First-principles data

Q: What does DFT-r2SCAN give for Al2 Fe1 Ir2 Ni1 Zr2 (space group P-4m2, No. 115)?
A: The average Fe spin magnetic moment within the atomic sphere is 1.68 μB.